Calculated properties

Task: estimate the ωB97X-D3(BJ) result for gaseous AlOBr (name: bromooxoaluminium).
Answer: harmonic wavenumber (mode 1 of 4 in ascending order) 177 cm-1, harmonic wavenumber (mode 2 of 4 in ascending order) 177 cm-1, harmonic wavenumber (mode 3 of 4 in ascending order) 392 cm-1 and harmonic wavenumber (mode 4 of 4 in ascending order) 1144 cm-1

Q: What does scalar-relativistic r²SCAN give for a single gas-phase pair of neutral O and Cs atoms (for the lowest-energy unrestricted determinant found)?
A: The expectation value of S² (0.5 Å apart) is 0.76, the expectation value of S² (0.6 Å apart) is 0.75, the expectation value of S² (0.7 Å apart) is 0.75, the expectation value of S² (0.8 Å apart) is 0.75, the expectation value of S² (0.9 Å apart) is 0.75 and the expectation value of S² (1 Å apart) is 0.75.

Q: What does transition-state theory on rev-vdW-DF2//r²SCAN+rVV10 (no better than guessing on published processes) give for the initial uptake of HfI4 with no inhibitor on clean copper (111) versus OH-terminated amorphous Al2O3 (7.2 OH/nm²) (partial pressure of the precursor: 10 Pa) (remark: this method missed its lab check on sticking probabilities; first steps on ideal surfaces, not a film's selectivity; one patch of a glass that a learned potential made; the slab has a lower form; this approach missed its lab check on selectivity; uptake on Al2O3 may be too high; uptake on Cu(111) may be too high)?
A: The log10 of the uptake rate on Cu(111) over that on Al2O3 (150 °C) is 0.0, the log10 of the uptake rate on Cu(111) over that on Al2O3 (250 °C) is 0.0 and the log10 of the uptake rate on Cu(111) over that on Al2O3 (350 °C) is -0.9.

Q: What does DFT-PBEsol give for In5 cluster on H-terminated Si(111) (one H per top Si atom) (most stable structure located, not reacted with the substrate) (remark: the same calculation in r2SCAN+rVV10 missed its lab check; a larger cell may hold a lower, longer shape; rests on an intact structure that is metastable against reacting with the surface)?
A: The binding energy per atom against isolated adatoms (positive if bound) is 0.60 eV, the energy to detach one atom as an isolated adatom is 0.95 eV, the binding energy per atom against free atoms (positive if bound) is 1.69 eV and the energy to split into adsorbed clusters of 3 and 2 atoms is 1.69 eV.

Q: What does hybrid DFT (HSE06) give for a Ge substitutional on N in hexagonal GaN (charge 0, spin 1/2, about C1 symmetry, nucleus: Ge with 4 Ga at 2.24 to 2.33 Å, part of the defect and with the most spin) (remark: the isotropic part lacks core polarization)?
A: The principal ⁷³Ge hyperfine value (smallest in size) is 38.4 MHz, the principal ⁷³Ge hyperfine value (middle in size) is 38.5 MHz and the principal ⁷³Ge hyperfine value (largest in size) is -43.6 MHz.

Q: What does ωB97M-V/SMD//B3LYP-D4 give for the aqueous cleavage of the Si-Si bond of Si(OH)3-SiH3 (a cluster model of silicon) by HCl (3 further explicit waters, etchant at 1 mol/L, its parts already together, direct path with no adduct) (remark: this method missed its lab check)?
A: The Gibbs energy of the reactant complex relative to the separated reactants (25 °C) is 14.6 kJ/mol, the Gibbs energy of the transition state relative to the separated reactants (Si-Cl forms, Si-Si breaks and 2 H transfers, 25 °C) is 120.7 kJ/mol and the Gibbs energy of the product complex relative to the separated reactants (25 °C) is -73.0 kJ/mol.

Q: What does r²SCAN-D4//rev-vdW-DF2 give for solid Cd(Me)2 (molecular crystal, space group P21/c, 4 formula units per primitive cell) (remark: the same calculation in rev-vdW-DF2 missed its lab check on differences between like compounds)?
A: The static sublimation energy (no vibrations) is 59.5 kJ/mol, the sublimation enthalpy at 298 K is 54.6 kJ/mol and the D4 dispersion part of the static sublimation energy is 23.0 kJ/mol.

Q: What does DD-PBE0 on r²SCAN geometries give for tin interstitial in amorphous AlN (defect charge 0, energetically preferred site of each cell, arithmetic mean over cells) (remark: not checked against measurements; a learned potential made the glass; the glass settled further in some cells)?
A: The solution energy (against a free Sn atom) is -0.52 eV.